Simulation summary

[r2SCAN+rVV10] InAlN2 (P3m1), (11-20) surface: E_surf = 1.69 J m⁻²
[DFT (PBEsol)] NaRh4As12 (Im-3), (100) surface: E_surf = 0.96 J m⁻²